Computed values

ωB97M-V//r2SCAN+rVV10 predicts that the reaction N-H* + ZrCl4 → N-ZrCl3* + HCl (first ligand exchange) on β-Si3N4(0001), surface coverage 6.0 NH2 nm⁻² and 6.0 NH nm⁻² (1.50 nm² slab cell) (remark: r2SCAN+rVV10 missed its lab check on barriers; a higher saddle may lie on the way) has a transition-state energy (relative to the separated reactants) of -0.63 eV and a reverse barrier (from an intermediate) of 0.67 eV.

rev-vdW-DF2//r2SCAN+rVV10 predicts that the reaction O-[C3H9Si]* + MoO2Cl2 → O-MoOCl2(O[C3H9Si])* at a full inhibitor layer of (dimethylamino)trimethylsilane (bound by SiMe3(NMe2) + H* → SiC3H9* + C2H7N; 2.7 per nm²), less one molecule per cell, on amorphous Al2O3 film surface with an areal OH density of 7.2/nm² (lateral cell area: 1.11 nm²) (remark: not checked against measurements; from a constrained structure, not a true saddle; one patch of a glass that a learned potential made; the slab has a lower form) has a transition-state energy (relative to the separated reactants) of 0.36 eV and an activation barrier (from the adsorbed state) of 1.61 eV.

HSE06-D3(BJ)//r2SCAN+rVV10 gives the reaction O-H* + HfCp(NMe2)3 → O-Hf(C5H5)(NMe2)2* + HNMe2 (HfCp(NMe2)3 = (cyclopentadienyl)tris(dimethylamido)hafnium) at a full inhibitor layer of 3-hexyne (bound by hexyne + H* → C6H11*; 2.5 per nm²) on amorphous HfO2 film surface with an areal OH density of 6.7/nm² (lateral cell area: 1.19 nm²) (remark: not checked against measurements; a surface atom is drawn up, over an unknown barrier; an unconfirmed saddle; one patch of a glass that a learned potential made) a transition-state energy (relative to the separated reactants) of 1.55 eV, an activation barrier (from the adsorbed state) of 2.35 eV and a shift of the transition-state energy by the inhibitor (inhibited less uninhibited surface, each at its best site) of 3.30 eV.

optB88-vdW//r2SCAN+rVV10 predicts that the reaction O-[C3H9Si]* + HfI4 → O-HfI3* + [C3H9Si]I at a full inhibitor layer of (dimethylamino)trimethylsilane (bound by SiMe3(NMe2) + H* → SiC3H9* + C2H7N; 2.8 per nm²), less one molecule per cell, on amorphous SiO2 film surface with an areal OH density of 4.1/nm² (lateral cell area: 1.45 nm²) (remark: not checked against measurements; an unconfirmed saddle; one patch of a glass that a learned potential made; the slab has a lower form) has a transition-state energy (relative to the separated reactants) of 1.40 eV and an activation barrier (from the adsorbed state) of 2.21 eV.

rev-vdW-DF2//r2SCAN+rVV10 predicts that the reaction [C2H3O2]* + Ru(EtCp)2 → EtCp* + [C2H3O2]Ru(EtCp)* (Ru(EtCp)2 = bis(ethylcyclopentadienyl)ruthenium) at a full inhibitor layer of acetic acid (bound by AcOH → C2H3O2* + ½ H2; 7.6 per nm²), less one molecule per cell, on clean Ru(0001) (lateral cell area: 1.57 nm²) (remark: not checked against measurements; from a constrained structure, not a true saddle) has a transition-state energy (relative to the separated reactants) of 4.39 eV and an activation barrier (from the adsorbed state) of 4.92 eV.

r2SCAN+rVV10 gives the reaction MoO2Cl2 → MoO2Cl2* (between the inhibitors) at a full inhibitor layer of butylamine (bound by BuNH2 → C4H10N* + ½ H2; 5.9 per nm²), less one molecule per cell, on clean Mo(110) (lateral cell area: 1.54 nm²) (remark: not checked against measurements; the inhibitors move aside, over an unknown barrier; the top may be a constrained point on the way into the layer) a transition-state energy (relative to the separated reactants) of 0.14 eV.

optB88-vdW//r2SCAN+rVV10 gives the reaction Hf(NMe2)4 → C8H23HfN4* + H* (by C-H scission; Hf(NMe2)4 = tetrakis(dimethylamido)hafnium) at a full inhibitor layer of bis(dimethylamino)dimethylsilane (bound by SiMe2(NMe2)2 → SiC4H12N* + C2H6N*; 1.3 per nm²) on clean W(110) (lateral cell area: 1.48 nm²) (remark: not checked against measurements; an unconfirmed saddle; the inhibitors move aside, over an unknown barrier) a transition-state energy (relative to the separated reactants) of 0.84 eV, an activation barrier (from the adsorbed state) of 1.76 eV and a shift of the transition-state energy by the inhibitor (inhibited less uninhibited surface, each at its best site) of 3.76 eV.

PBE0-D3(BJ) on r2SCAN+rVV10 geometries gives the reaction B-N + H2 → B-H + H-N of one molecule with one B-N bond in sp²-bonded a-BN (one bond chosen for a low-lying TS, d(B–N) = 1.48 Å, ∠B–N–B = 102° and 143° from this bond, 3 N on the attacked B, 3 B on the leaving N) (remark: barely checked against measurements; the glass is a bond-switching model; probably about 0.2 eV too low, to judge by coupled cluster on molecules; the highest of 3 saddles; the H passes by way of another atom) a transition-state energy (relative to the free gas and the empty glass) of 0.12 eV and an activation barrier (from the molecule's lowest state beside the bond) of 0.31 eV.

rev-vdW-DF2//r2SCAN+rVV10 gives the reaction Hf(NEtMe)4 → C12H31HfN4* + H* (by C-H scission; Hf(NEtMe)4 = tetrakis(ethylmethylamido)hafnium) at a full inhibitor layer of butylphosphonic acid (bound by BuPO3H2 → PC4H10O3* + ½ H2; 5.4 per nm²) on clean Cu(111) (lateral cell area: 1.48 nm²) (remark: not checked against measurements; a surface atom is drawn up, over an unknown barrier; from a constrained structure, not a true saddle) a transition-state energy (relative to the separated reactants) of 3.29 eV, an activation barrier (from the adsorbed state) of 3.82 eV and a shift of the transition-state energy by the inhibitor (inhibited less uninhibited surface, each at its best site) of 4.05 eV.

PBE0-D3(BJ) on r2SCAN+rVV10 geometries predicts that the reaction Si-O + H2O → Si-OH + H-O of one molecule with one Si-O bond in phosphosilicate glass with one P to eight Si (modelled as Si32P4O74) (lowest found in a search over such bonds) (remark: barely checked against measurements; the glass is a bond-switching model; probably about 0.2 eV too low, to judge by coupled cluster on molecules) has a transition-state energy (relative to the free gas and the empty glass) of 0.33 eV.

rev-vdW-DF2//r2SCAN+rVV10 gives the reaction [C2H3O2]* + RuCp2 → C5H5* + [C2H3O2]Ru(C5H5)* (RuCp2 = bis(cyclopentadienyl)ruthenium) at a full inhibitor layer of acetic acid (bound by AcOH → C2H3O2* + ½ H2; 5.6 per nm²) on bare TiN(100) slab (lateral cell area: 1.78 nm²) (remark: not checked against measurements; from a constrained structure, not a true saddle) a transition-state energy (relative to the separated reactants) of 3.75 eV and an activation barrier (from the adsorbed state) of 4.16 eV.